DFT results

According to GGA-PBEsol, random vacancies on the Ta sublattice of Ta2N (ditantalum nitride) in P-3m1 (12.1 per 100 lattice sites, or 18% of the Ta sites) has a calculated density of 13.4 g/cm^3 and a (V − V_perfect)/V_perfect at equal number of lattice sites (uncertainty ≥ 0.5 pp) of -2.9 %.